Relaxed structures from a DFT study of a C vacancy near the interface of Al2O3 on 4H-SiC(0001)

They can include metastable forms and reference structures, such as a clean host or a free molecule. Learned potentials proposed many of the starting structures, and made any amorphous part.

A periodic cell (Al50C74H4O81Si75, charge -3, net moment 1 μB), relaxed in r2SCAN:
284
Lattice="11.0974 0 0 -0.4268 11.0892 0 0.2194 0.2714 24.2736" pbc="T T T"
C 8.181 0.777 0.111
C 10.327 3.063 0.227
C 7.311 3.726 0.22
C 4.275 4.418 0.16
C 6.497 6.641 0.233
C 0.446 8.178 0.21
C 5.592 9.6 0.201
C 0.114 0.078 0.258
C 5.174 1.486 0.297
C 2.233 2.289 0.333
C 3.442 7.479 0.273
C 8.697 8.905 0.259
C 1.293 5.208 0.386
C 9.465 5.958 0.435
C 2.603 10.394 0.398
Si 6.484 0.243 0.804
Si 8.604 2.504 0.794
Si 5.595 3.244 0.828
Si 4.745 6.159 0.768
Si 6.902 8.382 0.802
Si 9.023 10.673 0.822
Si 0.476 1.833 0.883
Si 7.734 5.427 0.912
Si 1.716 6.985 0.876
Si 3.937 9.16 0.946
Si 0.887 9.853 0.926
Si 3.502 1.028 0.984
Si 2.644 4.018 0.979
Si 9.926 7.677 1
Si 10.713 4.723 1.074
C 6.474 0.28 2.72
C 8.604 2.504 2.725
C 5.601 3.246 2.74
C 4.746 6.203 2.702
C 6.922 8.418 2.719
C 9.042 10.656 2.732
C 3.477 1.038 2.83
C 0.5 1.785 2.773
C 2.618 3.996 2.828
C 7.74 5.45 2.792
C 1.762 6.948 2.775
C 3.909 9.169 2.801
C 0.902 9.899 2.797
C 10.726 4.726 2.898
C 9.893 7.685 2.851
Si 1.761 0.534 3.43
Si 9.876 1.287 3.395
Si 6.893 2.012 3.366
Si 3.912 2.77 3.441
Si 9.005 4.218 3.447
Si 6.022 4.972 3.39
Si 3.054 5.735 3.423
Si 8.173 7.181 3.422
Si 5.197 7.919 3.377
Si 2.194 8.667 3.435
Si 10.301 9.418 3.438
Si 7.327 10.146 3.371
Si 4.348 10.888 3.42
Si 0.919 3.495 3.471
Si 0.086 6.465 3.505
C 1.758 0.538 5.312
C 9.873 1.282 5.294
C 6.887 2.015 5.273
C 3.9 2.764 5.32
C 0.916 3.495 5.341
C 9.016 4.229 5.325
C 6.034 4.972 5.281
C 3.068 5.715 5.29
C 8.167 7.189 5.307
C 5.186 7.927 5.278
C 2.204 8.692 5.293
C 10.299 9.416 5.317
C 7.318 10.145 5.273
C 4.338 10.899 5.297
C 0.093 6.465 5.374
Si 6.465 0.289 5.916
Si 3.469 1.034 5.931
Si 0.485 1.77 5.947
Si 8.585 2.508 5.934
Si 5.611 3.254 5.923
Si 7.733 5.466 5.935
Si 4.755 6.2 5.928
Si 6.883 8.42 5.926
Si 3.9 9.17 5.927
Si 9.019 10.642 5.928
Si 2.621 4.018 5.956
Si 10.735 4.742 5.972
Si 9.886 7.68 5.958
Si 0.921 9.884 5.95
Si 1.866 6.983 6.141
C 6.449 0.284 7.8
C 3.454 1.037 7.81
C 0.474 1.755 7.826
C 8.566 2.498 7.822
C 5.603 3.254 7.808
C 2.594 4.024 7.832
C 10.691 4.707 7.84
C 7.725 5.47 7.815
C 4.761 6.202 7.805
C 9.842 7.685 7.822
C 6.867 8.427 7.812
C 3.9 9.185 7.807
C 0.909 9.855 7.823
C 9.005 10.641 7.81
Si 3.315 7.402 8.292
Si 8.138 0.773 8.437
Si 5.168 1.525 8.417
Si 2.18 2.293 8.441
Si 10.283 2.992 8.441
Si 4.305 4.497 8.429
Si 9.432 5.967 8.447
Si 0.552 7.98 8.443
Si 8.58 8.908 8.444
Si 2.6 10.385 8.435
Si 10.734 11.089 8.434
Si 7.302 3.763 8.455
Si 1.289 5.393 8.461
Si 6.439 6.697 8.452
Si 5.581 9.643 8.453
C 8.108 0.767 10.338
C 5.164 1.538 10.293
C 10.258 2.97 10.327
C 4.31 4.473 10.331
C 9.44 5.985 10.329
C 6.448 6.693 10.345
C 3.421 7.424 10.313
C 8.558 8.924 10.327
C 2.595 10.407 10.347
C 10.715 11.101 10.321
C 2.185 2.265 10.356
C 7.307 3.782 10.381
C 1.303 5.181 10.413
C 0.463 8.148 10.387
C 5.569 9.643 10.368
Si 3.472 1.044 10.941
Si 0.463 1.746 10.898
Si 8.544 2.489 10.896
Si 5.599 3.258 10.918
Si 2.6 3.992 10.94
Si 4.725 6.22 10.912
Si 3.85 9.129 10.924
Si 0.892 9.862 10.944
Si 8.988 10.639 10.906
Si 6.39 0.282 10.97
Si 10.68 4.713 10.956
Si 7.768 5.534 11.038
Si 1.738 6.901 10.964
Si 9.851 7.71 10.965
Si 6.854 8.411 10.997
H 0.486 1.698 12.377
H 4.689 6.182 12.412
O 10.539 4.651 12.544
O 9.064 10.727 12.548
O 6.175 0.358 12.611
O 3.618 1.129 12.624
O 8.426 2.421 12.566
O 5.585 3.172 12.6
O 2.768 3.996 12.632
O 9.725 7.887 12.632
O 6.892 8.29 12.603
O 3.728 9.235 12.595
O 0.882 9.71 12.61
O 7.973 5.701 12.679
O 1.841 6.859 12.651
Al 4.242 10.808 13.462
Al 3.975 2.877 13.553
Al 8.096 7.432 13.556
Al 9.546 1.049 13.747
Al 6.878 2.331 13.729
Al 9.32 4.102 13.671
Al 2.028 8.494 13.65
Al 10.156 9.435 13.683
Al 2.556 5.443 13.897
O 10.299 2.623 14.168
O 10.466 11.129 14.416
O 7.939 1.018 14.602
O 5.084 1.916 14.639
O 7.705 3.757 14.581
O 8.689 8.913 14.624
O 2.719 10.148 14.585
O 3.906 4.386 14.731
O 2.902 7.1 14.73
O 2.03 1.696 14.838
O 0.472 8.767 14.766
Al 1.096 11.056 14.821
O 1.251 4.579 14.934
Al 0.707 2.824 15.041
O 9.726 5.225 15.072
O 5.177 10.379 15.083
O 7.594 6.834 15.243
Al 7.868 5.137 15.721
Al 6.644 11.176 15.767
Al 0.126 5.527 15.94
Al 3.841 9.611 16.043
Al 8.13 8.399 16.227
Al 4.678 1.438 16.276
Al 4.401 4.414 16.417
Al 2.844 7.181 16.484
O 0.973 6.912 16.611
Al 0.382 8.647 16.594
O 0.614 10.684 16.587
O 11.025 2.423 16.65
O 6.196 4.393 16.679
O 4.533 8.005 16.849
O 2.319 8.895 16.833
O 6.349 1.387 16.855
O 7.351 10.026 16.895
O 3.487 11.118 16.98
O 9.702 8.493 17.142
O 4.009 2.818 17.189
O 8.787 5.061 17.326
O 3.221 5.554 17.266
Al 0.282 0.946 17.524
Al 6.862 2.956 17.606
O 0.277 4.764 17.601
Al 9.985 3.6 17.688
O 7.267 7.471 17.734
Al 1.962 10.475 17.829
O 8.537 2.546 17.862
O 1.882 1.119 18.341
Al 5.602 7.806 18.257
Al 1.812 5.226 18.39
Al 8.599 6.473 18.374
O 0.588 9.079 18.605
O 9.726 11.293 18.559
Al 3.253 2.184 18.688
Al 7.101 10.322 18.677
O 5.523 9.518 18.92
Al 9.91 9.054 18.97
O 6.295 3.505 19.248
O 2.258 3.612 19.187
Al 9.108 1.498 19.322
O 10.445 2.8 19.264
O 2.724 10.016 19.318
O 9.816 7.23 19.405
O 7.405 0.823 19.476
O 4.639 1.264 19.488
O 5.343 6.469 19.552
O 8.196 9.317 19.589
O 1.666 6.488 19.663
Al 4.302 10.551 19.744
O 8.114 5.542 19.795
Al 1.813 8.447 19.811
Al 6.451 5.118 19.985
Al 0.856 2.952 20.093
Al 5.88 2.233 20.456
O 3.407 8.161 20.586
O 1.138 1.437 20.926
Al 9.424 6.287 20.927
O 10.195 9.682 20.93
Al 4.414 6.925 21.122
O 9.494 1.143 21.183
O 0.624 4.277 21.188
Al 10.981 0.269 21.411
O 4.738 3.155 21.395
Al 1.496 5.867 21.434
Al 8.503 9.198 21.393
O 1.371 9.034 21.51
O 4.531 10.311 21.48
O 3.343 5.57 21.652
O 11 6.851 21.75
O 8.318 7.433 21.735
O 7.224 2.365 21.776
O 6.513 5.221 21.81
O 5.762 7.889 21.863
O 9.233 4.712 22.04
Al 3.03 9.342 22.05
O 7.253 10.349 21.973
Al 2.328 1.093 22.288
Al 8.18 0.952 22.372
Al 7.635 3.972 22.529
Al 0.006 8.508 22.534
Al 5.746 9.587 22.517
Al 3.914 4.087 22.564
Al 6.92 6.81 22.585
Al 10.826 4.241 22.753
O 0.596 0.474 23.054
O 2.659 2.7 23.095
O 3.559 8.024 23.111
O 9.406 9.222 23.111
O 1.217 5.255 23.234
O 2.723 10.795 23.165
H 5.304 1.749 23.476
H 9.736 6.282 23.622

A periodic cell (Al50C74H4O81Si75, charge -1, net moment 1 μB), relaxed in r2SCAN:
284
Lattice="11.0974 0 0 -0.4268 11.0892 0 0.2194 0.2714 24.2736" pbc="T T T"
C 8.152 0.797 0.117
C 10.3 3.077 0.215
C 7.287 3.745 0.213
C 4.254 4.441 0.186
C 6.453 6.655 0.23
C 0.413 8.207 0.199
C 5.562 9.631 0.17
C 0.033 0.094 0.286
C 5.149 1.52 0.316
C 3.404 7.515 0.28
C 8.651 8.914 0.252
C 2.564 10.479 0.281
C 2.189 2.342 0.389
C 1.266 5.238 0.378
C 9.43 5.978 0.42
Si 6.46 0.267 0.805
Si 8.581 2.52 0.794
Si 4.707 6.191 0.786
Si 6.864 8.402 0.791
Si 0.432 1.843 0.888
Si 5.581 3.272 0.853
Si 7.702 5.448 0.909
Si 1.678 7.018 0.87
Si 3.902 9.211 0.899
Si 0.846 9.901 0.876
Si 8.975 10.683 0.853
Si 3.468 1.076 0.988
Si 2.611 4.065 1.022
Si 10.677 4.738 1.049
Si 9.886 7.7 0.98
C 6.445 0.3 2.723
C 8.574 2.523 2.724
C 4.695 6.231 2.731
C 6.877 8.442 2.708
C 8.998 10.671 2.748
C 3.451 1.068 2.829
C 0.466 1.812 2.777
C 5.576 3.274 2.756
C 7.701 5.471 2.79
C 1.716 6.981 2.77
C 9.848 7.712 2.826
C 3.872 9.212 2.764
C 0.886 9.937 2.759
C 2.591 4.046 2.872
C 10.689 4.738 2.872
Si 1.732 0.567 3.416
Si 9.846 1.305 3.397
Si 6.868 2.031 3.372
Si 8.971 4.237 3.439
Si 5.984 5.002 3.405
Si 0.023 6.479 3.448
Si 8.129 7.206 3.404
Si 5.157 7.953 3.37
Si 2.164 8.71 3.395
Si 10.276 9.442 3.412
Si 7.293 10.163 3.379
Si 4.321 10.914 3.419
Si 3.885 2.802 3.453
Si 0.883 3.519 3.473
Si 2.993 5.792 3.472
C 1.741 0.578 5.295
C 9.854 1.3 5.293
C 6.863 2.031 5.279
C 3.874 2.801 5.332
C 0.888 3.518 5.343
C 8.982 4.243 5.323
C 5.979 5.005 5.301
C -0.011 6.466 5.292
C 8.117 7.209 5.288
C 5.15 7.954 5.278
C 2.175 8.744 5.253
C 10.284 9.436 5.294
C 7.293 10.159 5.277
C 4.311 10.913 5.305
C 2.956 5.811 5.405
Si 6.447 0.302 5.921
Si 3.453 1.058 5.933
Si 0.466 1.789 5.943
Si 8.565 2.519 5.934
Si 5.591 3.274 5.934
Si 7.701 5.485 5.932
Si 9.827 7.699 5.914
Si 6.855 8.438 5.925
Si 3.875 9.179 5.934
Si 0.903 9.94 5.917
Si 9.003 10.657 5.916
Si 2.585 4.044 5.977
Si 10.702 4.749 5.958
Si 4.704 6.246 5.962
Si 1.597 7.121 6.03
C 6.455 0.282 7.804
C 3.472 1.036 7.812
C 0.488 1.753 7.824
C 8.578 2.501 7.82
C 5.615 3.258 7.819
C 10.729 4.715 7.836
C 7.736 5.472 7.811
C 4.751 6.212 7.843
C 9.878 7.67 7.776
C 6.884 8.421 7.813
C 3.901 9.152 7.83
C 0.94 9.882 7.787
C 9.019 10.639 7.796
C 2.617 3.999 7.851
Si 0.651 7.991 8.193
Si 8.154 0.768 8.436
Si 5.185 1.525 8.428
Si 10.299 2.987 8.44
Si 9.457 5.964 8.434
Si 8.614 8.902 8.427
Si 2.626 10.388 8.441
Si 10.747 11.086 8.423
Si 2.196 2.267 8.455
Si 7.32 3.762 8.459
Si 4.329 4.487 8.458
Si 1.362 5.272 8.541
Si 6.463 6.697 8.469
Si 3.425 7.4 8.536
Si 5.604 9.641 8.465
C 0.556 8.085 10.238
C 8.142 0.756 10.335
C 5.193 1.528 10.304
C 10.29 2.953 10.325
C 9.481 5.963 10.309
C 8.607 8.906 10.303
C 10.753 11.072 10.306
C 2.215 2.245 10.366
C 7.34 3.772 10.379
C 4.342 4.465 10.357
C 1.346 5.148 10.441
C 6.494 6.678 10.357
C 3.511 7.415 10.44
C 5.614 9.636 10.381
C 2.641 10.391 10.352
Si 0.492 1.718 10.899
Si 8.575 2.477 10.894
Si 5.637 3.244 10.927
Si 9.916 7.685 10.903
Si 0.939 9.809 10.886
Si 9.024 10.621 10.894
Si 6.429 0.278 10.983
Si 3.502 1.032 10.957
Si 2.64 3.962 10.971
Si 10.71 4.69 10.961
Si 7.816 5.517 11.035
Si 4.804 6.189 10.99
Si 1.786 6.877 10.975
Si 6.909 8.399 10.998
Si 3.91 9.142 10.982
H 0.51 1.665 12.376
O 10.577 4.637 12.545
H 4.8 6.115 12.484
O 0.897 9.602 12.543
O 9.092 10.706 12.533
O 6.212 0.364 12.626
O 3.645 1.136 12.641
O 8.453 2.416 12.564
O 5.629 3.172 12.605
O 9.795 7.87 12.572
O 6.954 8.272 12.6
O 3.777 9.265 12.638
O 2.798 3.981 12.656
O 8.031 5.672 12.676
O 1.849 6.839 12.657
Al 8.164 7.402 13.537
Al 4.265 10.842 13.484
Al 4.035 2.896 13.565
Al 10.214 9.41 13.642
Al 9.589 1.023 13.734
Al 6.92 2.317 13.731
Al 9.348 4.082 13.659
Al 2.029 8.472 13.657
Al 2.569 5.426 13.921
O 10.334 2.601 14.144
O 10.524 11.105 14.374
O 7.987 1.001 14.608
O 5.138 1.918 14.639
O 7.736 3.739 14.599
O 8.757 8.875 14.6
O 2.72 10.156 14.607
O 3.953 4.393 14.739
O 2.904 7.087 14.738
O 0.498 8.743 14.762
O 2.049 1.694 14.904
Al 1.118 11.071 14.877
O 1.279 4.557 14.962
Al 0.714 2.812 15.052
O 9.766 5.205 15.057
O 5.166 10.445 15.14
O 7.639 6.811 15.231
Al 7.945 5.123 15.719
Al 6.692 11.174 15.779
Al 0.144 5.494 15.969
Al 3.826 9.613 16.06
Al 8.166 8.373 16.198
Al 4.738 1.379 16.255
Al 4.445 4.402 16.423
Al 2.848 7.165 16.489
O 10.962 2.397 16.636
O 0.981 6.889 16.631
Al 0.379 8.617 16.583
O 0.586 10.676 16.613
O 6.233 4.385 16.763
O 4.535 8.005 16.828
O 6.401 1.376 16.896
O 2.314 8.885 16.854
O 7.38 10.005 16.89
O 3.476 11.118 17.03
O 4.057 2.781 17.143
O 9.712 8.458 17.147
O 8.878 5.06 17.32
O 3.257 5.539 17.276
Al 0.234 0.945 17.553
O 0.34 4.711 17.634
Al 6.846 2.947 17.691
Al 10.033 3.575 17.744
O 7.293 7.443 17.709
Al 1.921 10.444 17.854
O 8.526 2.624 18.079
Al 5.632 7.781 18.203
O 1.843 1.105 18.369
Al 1.87 5.183 18.41
Al 8.638 6.472 18.357
O 9.655 11.231 18.536
Al 3.271 2.125 18.581
O 0.581 9.073 18.621
Al 7.126 10.312 18.674
O 5.545 9.486 18.884
Al 9.9 9.068 18.972
O 10.62 2.63 19.236
O 2.37 3.567 19.202
Al 9.143 1.466 19.394
O 6.156 3.462 19.358
O 9.818 7.235 19.418
O 2.692 10.011 19.355
O 7.368 0.81 19.544
O 4.595 1.196 19.478
O 5.355 6.464 19.516
O 8.187 9.297 19.605
O 1.686 6.446 19.682
Al 4.308 10.475 19.668
O 8.125 5.511 19.766
Al 1.78 8.427 19.832
Al 6.466 5.119 19.945
Al 1.001 2.851 20.111
Al 5.903 2.058 20.461
O 3.38 8.138 20.601
Al 9.423 6.288 20.924
O 10.201 9.707 20.942
O 1.509 1.378 21.033
Al 4.421 6.899 21.065
O 9.606 1.166 21.195
O 0.669 4.192 21.186
Al 1.497 5.823 21.431
Al 8.511 9.191 21.404
O 4.511 10.335 21.432
Al 11.145 0.271 21.483
O 1.362 9.091 21.518
O 4.407 2.571 21.605
O 3.414 5.478 21.602
O 11.013 6.851 21.733
O 8.273 7.399 21.714
O 7.193 2.345 21.788
O 6.436 5.153 21.783
O 5.726 7.888 21.851
O 9.239 4.693 22.013
Al 3.02 9.343 22.04
O 7.262 10.367 21.957
Al 2.967 1.456 22.131
Al 8.252 0.949 22.381
Al 7.646 3.962 22.524
Al -0.013 8.53 22.528
Al 5.748 9.608 22.486
Al 3.922 4.078 22.631
Al 6.873 6.792 22.578
Al 10.835 4.207 22.736
O 2.745 10.973 23.025
O 0.375 0.384 23.134
O 3.512 8.046 23.12
O 9.354 9.164 23.108
O 2.589 2.832 23.183
O 1.221 5.262 23.218
H 5.345 1.785 23.495
H 9.695 6.292 23.606

A periodic cell (Al50C74H4O81Si75), relaxed in r2SCAN:
284
Lattice="11.0974 0 0 -0.4268 11.0892 0 0.2194 0.2714 24.2736" pbc="T T T"
C 8.152 0.798 0.118
C 10.302 3.08 0.217
C 7.289 3.745 0.212
C 4.257 4.44 0.186
C 6.455 6.653 0.23
C 0.413 8.209 0.199
C 5.561 9.63 0.173
C 0.033 0.095 0.288
C 5.151 1.519 0.315
C 3.405 7.515 0.284
C 8.65 8.915 0.253
C 2.566 10.479 0.283
C 2.192 2.341 0.388
C 1.268 5.237 0.378
C 9.432 5.978 0.422
Si 6.46 0.266 0.802
Si 8.582 2.521 0.79
Si 5.585 3.271 0.848
Si 4.709 6.189 0.781
Si 6.863 8.401 0.788
Si 8.974 10.684 0.849
Si 0.434 1.844 0.884
Si 7.704 5.447 0.904
Si 1.678 7.018 0.865
Si 3.901 9.21 0.899
Si 0.847 9.901 0.873
Si 3.47 1.075 0.986
Si 2.615 4.065 1.019
Si 10.679 4.74 1.048
Si 9.886 7.701 0.976
C 6.444 0.298 2.725
C 8.577 2.525 2.726
C 4.698 6.226 2.733
C 6.874 8.44 2.708
C 8.995 10.673 2.747
C 3.454 1.065 2.83
C 0.468 1.815 2.776
C 5.58 3.27 2.756
C 7.704 5.468 2.79
C 1.717 6.98 2.774
C 9.847 7.713 2.827
C 3.867 9.208 2.771
C 0.885 9.938 2.761
C 2.597 4.044 2.873
C 10.693 4.744 2.877
Si 1.733 0.571 3.408
Si 9.848 1.307 3.391
Si 6.872 2.027 3.369
Si 3.892 2.797 3.447
Si 8.976 4.238 3.437
Si 5.989 4.996 3.399
Si 0.024 6.487 3.443
Si 8.126 7.205 3.396
Si 5.156 7.949 3.365
Si 2.157 8.708 3.391
Si 10.271 9.447 3.403
Si 7.291 10.162 3.373
Si 4.32 10.909 3.418
Si 0.888 3.52 3.467
Si 2.997 5.789 3.465
C 1.741 0.586 5.29
C 9.857 1.304 5.291
C 6.871 2.022 5.282
C 3.886 2.789 5.329
C 0.897 3.524 5.343
C 8.998 4.248 5.329
C 5.99 4.993 5.299
C -0.012 6.486 5.303
C 8.109 7.208 5.282
C 5.144 7.943 5.277
C 2.155 8.74 5.266
C 10.274 9.445 5.289
C 7.289 10.155 5.275
C 4.306 10.896 5.311
C 2.959 5.806 5.413
Si 6.442 0.292 5.918
Si 3.456 1.048 5.929
Si 0.466 1.798 5.936
Si 8.574 2.523 5.931
Si 5.604 3.26 5.929
Si 7.71 5.482 5.928
Si 9.805 7.715 5.896
Si 6.845 8.436 5.917
Si 3.859 9.156 5.929
Si 0.885 9.961 5.9
Si 8.992 10.666 5.909
Si 2.601 4.026 5.968
Si 10.723 4.765 5.954
Si 4.719 6.23 5.954
Si 1.596 7.116 6.01
C 6.436 0.253 7.804
C 3.476 1.005 7.812
C 0.491 1.782 7.82
C 8.604 2.521 7.82
C 5.645 3.228 7.816
C 2.667 3.948 7.845
C 10.824 4.807 7.84
C 7.764 5.469 7.81
C 4.793 6.165 7.836
C 9.816 7.71 7.766
C 6.856 8.415 7.808
C 3.813 9.053 7.832
C 0.897 9.946 7.776
C 9 10.657 7.792
Si 0.477 8.17 8.217
Si 8.143 0.777 8.439
Si 5.186 1.504 8.431
Si 10.332 3.029 8.445
Si 9.475 5.987 8.437
Si 8.563 8.933 8.428
Si 2.604 10.369 8.444
Si 10.713 11.137 8.425
Si 2.209 2.239 8.46
Si 7.339 3.76 8.461
Si 4.375 4.44 8.458
Si 6.486 6.683 8.471
Si 5.562 9.602 8.466
Si 1.527 5.248 8.555
Si 3.441 7.24 8.553
C 0.542 8.098 10.209
C 8.133 0.76 10.334
C 5.191 1.52 10.304
C 10.295 2.966 10.323
C 9.485 5.973 10.307
C 8.591 8.917 10.301
C 2.631 10.386 10.348
C 10.741 11.086 10.304
C 2.218 2.243 10.369
C 7.344 3.774 10.379
C 4.354 4.452 10.357
C 1.365 5.153 10.428
C 6.495 6.673 10.357
C 3.501 7.394 10.428
C 5.598 9.622 10.372
Si 0.492 1.728 10.906
Si 8.575 2.48 10.899
Si 5.646 3.232 10.936
Si 9.896 7.696 10.905
Si 0.927 9.826 10.886
Si 9.012 10.632 10.902
Si 6.421 0.266 10.982
Si 3.504 1.028 10.964
Si 2.655 3.957 10.981
Si 10.715 4.7 10.955
Si 7.819 5.516 11.039
Si 4.809 6.172 10.994
Si 1.778 6.882 10.978
Si 6.898 8.396 11.001
Si 3.897 9.133 10.975
H 0.507 1.679 12.381
O 10.598 4.653 12.537
H 4.798 6.119 12.486
O 0.884 9.598 12.53
O 9.086 10.716 12.536
O 6.199 0.32 12.614
O 3.647 1.125 12.643
O 8.454 2.421 12.563
O 5.629 3.165 12.609
O 1.821 6.858 12.645
O 9.792 7.882 12.564
O 6.946 8.267 12.6
O 3.762 9.24 12.627
O 2.799 3.982 12.658
O 8.044 5.674 12.673
Al 8.161 7.41 13.546
Al 4.264 10.815 13.482
Al 4.026 2.883 13.583
Al 9.59 1.039 13.739
Al 9.363 4.109 13.662
Al 2.017 8.474 13.663
Al 10.214 9.421 13.65
Al 6.928 2.347 13.757
Al 2.568 5.418 13.941
O 10.338 2.619 14.138
O 10.538 11.121 14.361
O 7.985 1.013 14.605
O 5.154 1.928 14.646
O 7.75 3.759 14.598
O 8.755 8.883 14.597
O 2.718 10.156 14.594
O 3.953 4.391 14.743
O 2.895 7.083 14.729
O 0.492 8.746 14.759
O 2.066 1.717 14.884
Al 1.128 11.093 14.884
O 1.275 4.564 14.965
O 9.771 5.234 15.05
Al 0.717 2.82 15.056
O 5.168 10.44 15.132
O 7.634 6.82 15.229
Al 7.946 5.136 15.728
Al 6.692 11.175 15.775
Al 0.142 5.503 15.979
Al 3.83 9.617 16.062
Al 8.166 8.381 16.201
Al 4.748 1.388 16.262
Al 4.453 4.407 16.428
Al 2.849 7.169 16.487
O 10.967 2.398 16.631
O 0.984 6.896 16.633
Al 0.381 8.624 16.585
O 0.591 10.694 16.609
O 6.244 4.388 16.761
O 4.535 8.007 16.824
O 2.315 8.892 16.841
O 6.411 1.378 16.897
O 7.382 10.008 16.887
O 3.478 11.125 17.019
O 4.065 2.787 17.148
O 9.715 8.465 17.143
O 8.893 5.068 17.316
O 3.261 5.543 17.273
Al 0.238 0.957 17.569
O 0.348 4.712 17.636
Al 6.854 2.948 17.696
Al 10.041 3.576 17.747
O 7.297 7.445 17.706
Al 1.925 10.45 17.851
O 8.534 2.631 18.086
Al 5.636 7.783 18.2
O 1.853 1.109 18.374
Al 1.878 5.184 18.413
Al 8.644 6.477 18.358
O 9.659 11.226 18.539
Al 3.281 2.13 18.587
O 0.584 9.081 18.616
Al 7.128 10.315 18.672
O 5.548 9.487 18.881
Al 9.902 9.077 18.969
O 10.639 2.614 19.225
O 2.379 3.571 19.206
O 2.702 10.005 19.344
Al 9.147 1.464 19.396
O 6.16 3.464 19.358
O 9.822 7.243 19.418
O 7.372 0.813 19.544
O 4.601 1.195 19.477
O 5.358 6.465 19.513
O 8.188 9.3 19.605
O 1.69 6.449 19.681
Al 4.313 10.475 19.669
O 8.131 5.512 19.764
Al 1.783 8.431 19.83
Al 6.471 5.121 19.943
Al 1.011 2.849 20.113
Al 5.909 2.058 20.46
O 3.378 8.137 20.608
Al 9.428 6.292 20.923
O 10.202 9.705 20.95
O 1.516 1.377 21.037
Al 4.424 6.897 21.058
O 9.612 1.169 21.196
O 0.671 4.192 21.185
Al 1.5 5.825 21.429
Al 8.509 9.191 21.403
O 4.51 10.336 21.434
Al 11.15 0.27 21.483
O 1.363 9.103 21.515
O 4.413 2.57 21.606
O 3.417 5.48 21.602
O 11.017 6.854 21.733
O 8.275 7.4 21.714
O 7.197 2.345 21.79
O 6.438 5.153 21.782
O 5.724 7.888 21.853
O 9.242 4.696 22.015
Al 3.022 9.342 22.04
O 7.262 10.368 21.96
Al 2.975 1.454 22.13
Al 8.254 0.949 22.378
Al 7.649 3.963 22.52
Al -0.015 8.537 22.519
Al 5.748 9.607 22.485
Al 3.927 4.078 22.625
Al 6.874 6.792 22.575
Al 10.837 4.207 22.733
O 2.749 10.972 23.031
O 0.376 0.381 23.137
O 3.511 8.05 23.127
O 9.352 9.163 23.112
O 2.596 2.83 23.185
O 1.223 5.261 23.22
H 5.346 1.784 23.495
H 9.699 6.291 23.608
